{"formula": "BiGaSn(100) slab", "sg": "I4mm", "case": "slab thickness = 12.0 Å", "xc": "GGA-PBEsol", "DOS within ~0.2 eV of E_F [states/eV per atom]": 0.477}
{"formula": "IrRhSiZn(110) slab", "sg": "F-43m", "case": "slab thickness = 8.4 Å", "xc": "r2SCAN+D3(BJ)+SOC", "DOS within ~0.2 eV of E_F [states/eV per atom]": 0.408}
{"formula": "Ir5MgSc6(001) slab", "sg": "Immm", "case": "slab thickness = 13.7 Å", "xc": "r²SCAN", "DOS within ~0.2 eV of E_F [states/eV per atom]": 0.595}
{"formula": "WMo2Ge6", "sg": "Fmmm", "case": "(001) surface, 14.0 Å film", "xc": "r²SCAN", "DOS within ~0.2 eV of E_F [states/eV per atom]": 0.554}
{"formula": "TiNbC", "sg": "R3m", "case": "(11-20) surface, 6.2 Å film", "xc": "AM05", "DOS within ~0.2 eV of E_F [states/eV per atom]": 0.991}
{"formula": "CaGa2Pt2", "sg": "P4/nmm", "xc": "HSE", "DOS within ~0.2 eV of E_F [states/eV per atom]": 0.369}
{"formula": "CuNi3", "sg": "C2/m", "xc": "HISS", "DOS within ~0.2 eV of E_F [states/eV per atom]": 0.227, "electron spin polarization in an energy window around E_F [%]": -9.05, "largest local magnetic moment (spin contribution) [μB]": 0.928}
{"formula": "AlAuNb(11-20) slab", "sg": "P-6m2", "case": "slab thickness = 10.9 Å", "xc": "HSE", "DOS within ~0.2 eV of E_F [states/eV per atom]": 0.346}
{"formula": "LaP2Y(11-20) slab", "sg": "R-3m", "case": "slab thickness = 10.2 Å", "xc": "LDA", "DOS within ~0.2 eV of E_F [states/eV per atom]": 0.339}
{"formula": "ScCoC2", "sg": "P4/nmm", "case": "(100) surface, 15.0 Å film", "xc": "MS-B86bl", "DOS within ~0.2 eV of E_F [states/eV per atom]": 0.231}
{"formula": "Al2AuTi3(110) slab", "sg": "P4/mmm", "case": "slab thickness = 4.0 Å", "xc": "vdW-DF3-opt1", "DOS within ~0.2 eV of E_F [states/eV per atom]": 1.869}
{"formula": "Au3In4Sn2", "sg": "I-4m2", "case": "(100) surface, 4.6 Å film", "xc": "vdW-DF", "DOS within ~0.2 eV of E_F [states/eV per atom]": 0.536}
{"formula": "HfPd2Au", "sg": "P4/mmm", "case": "(110) surface, 4.8 Å film", "xc": "HSE12s", "remark": "doubtful", "DOS within ~0.2 eV of E_F [states/eV per atom]": 0.396}
{"formula": "Co3Zn(110) slab", "sg": "P4/mmm", "case": "slab thickness = 8.9 Å", "xc": "LDA (VWN)", "DOS within ~0.2 eV of E_F [states/eV per atom]": 1.300, "electron spin polarization in an energy window around E_F [%]": -68.62, "largest local magnetic moment (spin contribution) [μB]": 1.850}
{"formula": "Al5Ni4Ti", "sg": "P4/mmm", "xc": "HLE17", "DOS within ~0.2 eV of E_F [states/eV per atom]": 0.463}
{"formula": "P2SbSn4", "sg": "R-3m", "xc": "HISS", "DOS within ~0.2 eV of E_F [states/eV per atom]": 0.271}
{"formula": "Ni7Cu2", "sg": "P-62m", "xc": "GGA-PBEsol", "DOS within ~0.2 eV of E_F [states/eV per atom]": 1.630, "electron spin polarization in an energy window around E_F [%]": -76.64, "G_VRH [GPa]": 65.28, "Young's modulus (Voigt–Reuss–Hill average) [GPa]": 177.5, "stiffness matrix element C11 [GPa]": 335.5, "stiffness matrix element C12 [GPa]": 178.1}
{"formula": "Ta2NbRu", "sg": "Fm-3m", "case": "(110) surface, 6.8 Å film", "xc": "r2SCAN+SOC", "DOS within ~0.2 eV of E_F [states/eV per atom]": 0.976}
{"formula": "Al3NiPt(11-20) slab", "sg": "P3m1", "case": "slab thickness = 8.2 Å", "xc": "r2SCAN+rVV10", "DOS within ~0.2 eV of E_F [states/eV per atom]": 0.343}
{"formula": "Ti3Co", "sg": "Imm2", "case": "(100) surface, 5.7 Å film", "xc": "r²SCAN", "DOS within ~0.2 eV of E_F [states/eV per atom]": 1.170}
{"formula": "C2HfN2Nb3", "sg": "Cm", "xc": "HISS", "DOS within ~0.2 eV of E_F [states/eV per atom]": 0.287}
{"formula": "Ag2LaZn", "case": "(11-20) thin film, roughly 11 angstroms thick, using the ordered phase's crystallographic axes", "xc": "r²SCAN", "DOS within ~0.2 eV of E_F [states/eV per atom]": 0.783}
{"formula": "AuRh4Ti3", "sg": "R-3m", "xc": "WC", "DOS within ~0.2 eV of E_F [states/eV per atom]": 0.749}
{"formula": "SbY2", "sg": "P4/nmm", "xc": "OFR2", "DOS within ~0.2 eV of E_F [states/eV per atom]": 0.792}
{"formula": "Pd5TaZn4(110) slab", "sg": "P4/mmm", "case": "slab thickness = 6.0 Å", "xc": "r²SCAN", "DOS within ~0.2 eV of E_F [states/eV per atom]": 0.360}
{"formula": "NiAuIn2", "sg": "P-3m1", "case": "(10-10) surface, 3.6 Å film", "xc": "r²SCAN", "DOS within ~0.2 eV of E_F [states/eV per atom]": 0.536}
{"formula": "PdS(11-20) slab", "sg": "P6_3/mmc", "case": "slab thickness = 10.8 Å", "xc": "LDA", "DOS within ~0.2 eV of E_F [states/eV per atom]": 0.509}
{"formula": "As2In5Sb3", "sg": "C2/m", "xc": "HSE12s", "DOS within ~0.2 eV of E_F [states/eV per atom]": 0.460}
{"formula": "La3Bi7", "case": "(010) film, about 13 Å thick, with As for the outermost Bi", "xc": "GGA-PBEsol", "DOS within ~0.2 eV of E_F [states/eV per atom]": 0.531}
{"formula": "AlCoCu", "sg": "P2_1/m", "xc": "r²SCAN", "DOS within ~0.2 eV of E_F [states/eV per atom]": 0.453, "electron spin polarization in an energy window around E_F [%]": -45.49, "largest local magnetic moment (spin contribution) [μB]": 1.776}
{"formula": "BiCHf2(11-20) slab", "sg": "P6_3/mmc", "case": "slab thickness = 8.5 Å", "xc": "r2SCAN+SOC", "remark": "doubtful", "DOS within ~0.2 eV of E_F [states/eV per atom]": 0.442}
{"formula": "Mg2Si(10-10) slab", "sg": "P-62m", "case": "slab thickness = 18.2 Å", "xc": "mTASK", "DOS within ~0.2 eV of E_F [states/eV per atom]": 0.124}